DFT results

| Formula | Space group | Method | Isotropic Poisson ratio (VRH) | Longitudinal sound speed in the polycrystalline material [km/s] | Polycrystalline transverse sound velocity [km/s] | Elastic-constant Debye temperature T$_{D}$ [K] |
|---|---|---|---|---|---|---|
| V2Ru2Pt3Au | Fmmm | GGA-PBEsol | 0.279 | 5.416 | 2.997 | 410.6 |
| KCaIrH$_{6}$ | F$\bar{4}$3m, no. 216 | LDA | 0.283 | 4.033 | 2.218 | 330.4 |